DFT results

Within rev-vdW-DF2//r2SCAN+rVV10, the reaction Y* + TaF5(g) → [1 Ta in Y's place, with 2 F adsorbed]* + YF3(g) at a top Y atom (originally bonded to 5 O) on clean (111) surface of bixbyite Y2O3 (1.94 nm^2 surface supercell) (remark: not checked against measurements) is found to have a reaction energy for the conversion step of -2.80 eV.